Task: estimate the MACE-MPA-0 (machine-learned potential) result for CaMnCr$_4$Se$_8$ [F$\bar{4}$3m, no. 216].
Answer: formation energy from the elements -0.69 eV atom⁻¹

Q: What does optB88-vdW give for LiAuF$_4$ (lithium tetrafluoroaurate) [I4/mcm, no. 140] (remark: doubtful: it includes the strain energy of another functional's geometry)?
A: The formation energy from the elements is -1.82 eV atom⁻¹.

Q: What does rev-vdW-DF2 give for HfZrTiS6 [Cm] (remark: doubtful: it includes the strain energy of another functional's geometry)?
A: The formation energy from the elements is -1.68 eV atom⁻¹.

Q: What does DFT (LDA) give for TaNbTi$_2$C$_2$ [P3m1, no. 156] (remark: doubtful: it includes the strain energy of another functional's geometry)?
A: The formation energy from the elements is -0.62 eV atom⁻¹.

Q: What does MACE-MPA-0 (machine-learned potential) give for AlGa$_3$Sb$_2$Bi$_2$ [Fmm2, no. 42]?
A: The formation energy from the elements is -0.07 eV atom⁻¹.

Task: estimate the DFT-PBEsol result for Be4Te3O [P-43m].
Answer: formation energy from the elements -0.58 eV atom⁻¹

Q: What does DFT-PBEsol give for MnCo$_5$P [P4/mmm, no. 123]?
A: The formation energy from the elements is -0.20 eV atom⁻¹.

Task: estimate the DFT-HSE06 result for Al$_2$GaSbAs$_2$ [P1, no. 1].
Answer: formation energy from the elements -0.45 eV atom⁻¹

Q: What does RPA@r2SCAN give for AlAsO4 [Cmmm]?
A: The formation energy from the elements is -2.29 eV atom⁻¹.
As measured, AlAsO4 (P3121) has a formation enthalpy of -1431.1 kJ/mol (298.15 K).

Q: What does PBEsol+D3(BJ) give for CdCl2-type magnesium chloride?
A: The formation energy from the elements is -2.03 eV atom⁻¹.
Experimentally, MgCl2 (R-3m) has a formation enthalpy of -644 kJ/mol (298 K).

Task: estimate the DFT-PBEsol result for MgSc2CAs [P4/mmm].
Answer: formation energy from the elements -0.67 eV atom⁻¹

Task: estimate the DFT-r2SCAN result for Nb$_5$VSn$_2$ [P$\bar{4}$m2, no. 115].
Answer: formation energy from the elements -0.18 eV atom⁻¹

Q: What does DFT-HSE06 give for SrMg$_5$ [P6/mmm, no. 191]?
A: The formation energy from the elements is -0.05 eV atom⁻¹.

Task: estimate the DFT (LDA) result for Ga$_7$P$_2$N$_2$Sb$_3$ [R3m, no. 160] (remark: doubtful: it includes the strain energy of another functional's geometry).
Answer: formation energy from the elements -0.07 eV atom⁻¹

Q: What does DFT-PBEsol give for TiRe2Mo [Fm-3m]?
A: The formation energy from the elements is -0.29 eV atom⁻¹.

Q: What does optB88-vdW give for Ti$_2$Ru [I4/mmm, no. 139] (remark: doubtful: it includes the strain energy of another functional's geometry)?
A: The formation energy from the elements is -0.54 eV atom⁻¹.

Q: What does MACE-MPA-0 (machine-learned potential) give for VTiCN [P4/nmm, no. 129]?
A: The formation energy from the elements is -1.10 eV atom⁻¹.

Task: estimate the DFT-r2SCAN result for CaNi$_2$As$_2$ [I4/mmm, no. 139].
Answer: formation energy from the elements -0.73 eV atom⁻¹

Q: What does DFT-PBEsol give for AuAg$_3$In$_2$ [Amm2, no. 38]?
A: The formation energy from the elements is -0.08 eV atom⁻¹.

Task: estimate the SCAN+rVV10 result for Ag$_3$CuS$_2$ [R$\bar{3}$m, no. 166].
Answer: formation energy from the elements -0.07 eV atom⁻¹

Task: estimate the PBEsol+D3 result for Sr$_4$O$_3$F$_2$ [C2/m, no. 12].
Answer: formation energy from the elements -3.43 eV atom⁻¹

Task: estimate the DFT-r2SCAN result for Au4SnSb [P4mm] (remark: doubtful: it relaxed to a cell whose proportions differ from the given one's by over 8%).
Answer: formation energy from the elements 0.00 eV atom⁻¹

Task: estimate the BEEF-vdW result for SrCa3Rh [Pm-3m].
Answer: formation energy from the elements -0.22 eV atom⁻¹

Task: estimate the WC result for SrPtAl$_2$ [R3m, no. 160] (remark: doubtful: it includes the strain energy of another functional's geometry).
Answer: formation energy from the elements -0.73 eV atom⁻¹

Task: estimate the MS-PBEl result for Sr$_2$Al$_2$O$_5$ [C2/m, no. 12] (remark: doubtful: it includes the strain energy of another functional's geometry).
Answer: formation energy from the elements -2.86 eV atom⁻¹

Q: What does PBEsol+D3(BJ) give for Ga2O3 [P63/mmc] (remark: doubtful: it includes the strain energy of another functional's geometry)?
A: The formation energy from the elements is -1.87 eV atom⁻¹.
Experimentally, Ga2O3 (monoclinic, C2/m) has a formation enthalpy of -1089.1 kJ/mol (298 K).

Q: What does DFT-HSE06 give for LuTaO$_4$ (lutetium tantalate) [C2/m, no. 12] (remark: doubtful: it includes the strain energy of another functional's geometry)?
A: The formation energy from the elements is -3.34 eV atom⁻¹.

Q: What does WC give for Cu$_2$SnO$_2$ [C2/c, no. 15] (remark: doubtful: it includes the strain energy of another functional's geometry)?
A: The formation energy from the elements is -0.78 eV atom⁻¹.

Task: estimate the PET-MAD-S 1.6 (machine-learned potential) result for ScInF6 [Fm-3m].
Answer: formation energy from the elements -3.55 eV atom⁻¹

Q: What does DFT-r2SCAN give for NbTaMo4 [Cmm2]?
A: The formation energy from the elements is -0.07 eV atom⁻¹.

Task: estimate the DFT-r2SCAN result for In$_2$Ga$_5$As$_6$Sb [R3m, no. 160].
Answer: formation energy from the elements -0.38 eV atom⁻¹

Q: What does PET-MAD-S 1.6 (machine-learned potential) give for BaMg2Cu2 [I4/mmm]?
A: The formation energy from the elements is -0.03 eV atom⁻¹.